Calculated properties

| Crystal | Symmetry | Case | Theory | Remark | Result |
|---|---|---|---|---|---|
| Ru4CuAl5 | P4/mmm, no. 123 | - | BLYP | - | density of states N(E) averaged over approximately E_F ± 0.2 eV 0.594 states/eV per atom |
| La5Ag4Sn | P4/mmm, no. 123 | - | r²SCAN | - | density of states N(E) averaged over approximately E_F ± 0.2 eV 0.942 states/eV per atom |
| hcp copper | - | biaxially strained by +4.5% in the (0001) plane, cell otherwise fixed | sX-LDA | - | density of states N(E) averaged over approximately E_F ± 0.2 eV 0.225 states/eV per atom; avg. Fermi velocity v_F 14.79 10⁵ m/s |
| BiVCl6 | R-3 | -1% uniaxial strain along [0001] | GGA-PBEsol | - | density of states N(E) averaged over approximately E_F ± 0.2 eV 0.685 states/eV per atom; spin polarization around the Fermi energy 100 %; highest spin moment of any atom 1.805 μB; strain-induced change in total energy 0.302 meV/atom; σ (uniaxial, tension positive) -0.387 GPa |
| PbZn2SnSe4 | Pmmm, no. 47 | in the unit cell of PbZn2SnS4 | LDA | - | density of states N(E) averaged over approximately E_F ± 0.2 eV 0.216 states/eV per atom |
| RhCo3Ag3Au | P-4m2, no. 115 | - | WC | - | density of states N(E) averaged over approximately E_F ± 0.2 eV 1.128 states/eV per atom; spin polarization around the Fermi energy -68.61 %; highest spin moment of any atom 1.824 μB |
| FeSnAl | I4mm | on the lattice of FeGaAl | LDA | - | density of states N(E) averaged over approximately E_F ± 0.2 eV 0.556 states/eV per atom; avg. Fermi velocity v_F 2.624 10⁵ m/s; spin polarization around the Fermi energy -47.12 %; highest spin moment of any atom 0.517 μB |
| Pt4CuAl3 | P2/m, no. 10 | - | r²SCAN | - | density of states N(E) averaged over approximately E_F ± 0.2 eV 0.298 states/eV per atom; G_VRH 68.16 GPa; polycrystalline Young's modulus (Hill) 184.2 GPa; Hill-averaged Poisson ratio 0.351; longitudinal sound speed in the polycrystalline material 4.670 km s⁻¹; speed of sound (shear waves, polycrystal) 2.239 km s⁻¹ |
| Nb3SnC | Cmcm, no. 63 | +2% biaxial strain parallel to (100) | GGA-PBEsol | doubtful | density of states N(E) averaged over approximately E_F ± 0.2 eV 0.684 states/eV per atom; strain-induced change in total energy 7.307 meV/atom |
| Ca2TiRh3 | R-3m, no. 166 | - | GGA-PBEsol | - | density of states N(E) averaged over approximately E_F ± 0.2 eV 0.808 states/eV per atom |
| PdCu2Sn4 | C2/m, no. 12 | - | HISS | - | density of states N(E) averaged over approximately E_F ± 0.2 eV 0.268 states/eV per atom |
| ordered NaSi0.75Ge0.25 | Pmm2, no. 25 | biaxially strained by +1% in the (010) plane, cell otherwise fixed | LDA | - | density of states N(E) averaged over approximately E_F ± 0.2 eV 0.271 states/eV per atom |
| HgInPTe | R3m | - | PBEsol+D3(BJ) | - | density of states N(E) averaged over approximately E_F ± 0.2 eV 0.044 states/eV per atom |
| Ti6SnBi2 | P-62m, no. 189 | - | HISS | doubtful: the average over energy may be far from the value at the Fermi level itself, and can even change the other way | density of states N(E) averaged over approximately E_F ± 0.2 eV 0.362 states/eV per atom |
| MnCoLi2 | P4/mmm, no. 123 | - | r²SCAN | - | density of states N(E) averaged over approximately E_F ± 0.2 eV 0.518 states/eV per atom; avg. Fermi velocity v_F 3.827 10⁵ m/s; spin polarization around the Fermi energy -41.61 %; highest spin moment of any atom 3.860 μB |
| Nb6Cr | C2/m | +3% biaxial strain in the (010) plane, other dimensions held | GGA-PBEsol | - | density of states N(E) averaged over approximately E_F ± 0.2 eV 1.350 states/eV per atom; strain-induced change in total energy 34.88 meV/atom; half-trace of the in-plane stress tensor (compression negative) 10.86 GPa |
| Fe3Ni | Pm-3n | - | AM05 | - | density of states N(E) averaged over approximately E_F ± 0.2 eV 1.198 states/eV per atom; spin polarization around the Fermi energy -53.32 %; highest spin moment of any atom 2.504 μB |
| Fe7Ge | Fm-3m | - | HSE | - | density of states N(E) averaged over approximately E_F ± 0.2 eV 0.403 states/eV per atom; spin polarization around the Fermi energy -57.01 %; highest spin moment of any atom 3.086 μB |
| Ti2VNi3 | R-3m, no. 166 | +2% uniaxial deformation along [1-100] | vdW-DF2 | - | density of states N(E) averaged over approximately E_F ± 0.2 eV 1.435 states/eV per atom |
| Ti2NbGa2 | P4/mbm, no. 127 | - | SCAN+rVV10 | - | density of states N(E) averaged over approximately E_F ± 0.2 eV 0.933 states/eV per atom |
| Lu5Se4P | I4/mmm, no. 139 | - | HSE | - | density of states N(E) averaged over approximately E_F ± 0.2 eV 0.309 states/eV per atom |
| Ti2Co3NiSiGe3 | P1 | +2% uniaxial strain along [100], other dimensions held | HSE | - | density of states N(E) averaged over approximately E_F ± 0.2 eV 0.426 states/eV per atom; strain-induced change in total energy 4.947 meV/atom; σ (uniaxial, tension positive) 5.619 GPa |
| Fe3AlN4 | R3m | +2.4% biaxial strain in the (0001) plane | GGA-PBEsol | - | density of states N(E) averaged over approximately E_F ± 0.2 eV 0.657 states/eV per atom; highest spin moment of any atom 0.000 μB; half-trace of the in-plane stress tensor (compression negative) 10.47 GPa; spin polarization around the Fermi energy -1.98 % |
| ordered MgZnHf0.5Ti0.5Ir | P-4m2, no. 115 | - | r²SCAN | - | density of states N(E) averaged over approximately E_F ± 0.2 eV 0.608 states/eV per atom; G_VRH 55.70 GPa; polycrystalline Young's modulus (Hill) 148.2 GPa; elastic stiffness coefficient c11 238.7 GPa; elastic stiffness coefficient c12 70.02 GPa; elastic stiffness coefficient c13 126.7 GPa |
| YNi2Zn | Pmma | +3.6% shear strain between [100] and [001] | GGA-PBEsol | - | density of states N(E) averaged over approximately E_F ± 0.2 eV 0.701 states/eV per atom; strain-induced change in total energy 1.119 meV/atom; tangential stress 0.732 GPa |
| Ta3VAu2 | P1 | - | LDA | - | density of states N(E) averaged over approximately E_F ± 0.2 eV 0.725 states/eV per atom |
| Gd2CoAl4Si2 | I4/mmm, no. 139 | +1.5% shear, axes [110] and [001] | GGA-PBEsol | - | density of states N(E) averaged over approximately E_F ± 0.2 eV 0.376 states/eV per atom; spin polarization around the Fermi energy -27.22 %; highest spin moment of any atom 6.829 μB; strain-induced change in total energy 0.734 meV/atom; tangential stress 0.878 GPa |
| TaRuCoGa | F-43m, no. 216 | -1% biaxial strain parallel to (111) | LDA (VWN) | - | density of states N(E) averaged over approximately E_F ± 0.2 eV 0.727 states/eV per atom; avg. Fermi velocity v_F 2.494 10⁵ m/s; spin polarization around the Fermi energy 21.07 %; highest spin moment of any atom 0.544 μB |
| HfNb3Mo3Al | R3, no. 146 | - | r²SCAN | doubtful: the average over energy may be far from the value at the Fermi level itself, and can even change the other way | density of states N(E) averaged over approximately E_F ± 0.2 eV 0.594 states/eV per atom |
| HfZrTiSe6 | Cm, no. 8 | - | rev-vdW-DF2 | - | density of states N(E) averaged over approximately E_F ± 0.2 eV 0.182 states/eV per atom |
| MgSc4Al5 | P4/mmm | - | mBEEF | - | density of states N(E) averaged over approximately E_F ± 0.2 eV 0.480 states/eV per atom |
| FeCo2Sn | P4/mmm, no. 123 | -0.8% biaxial strain parallel to (001) | LDA | - | density of states N(E) averaged over approximately E_F ± 0.2 eV 1.057 states/eV per atom; avg. Fermi velocity v_F 2.195 10⁵ m/s; spin polarization around the Fermi energy -63.07 %; highest spin moment of any atom 2.783 μB |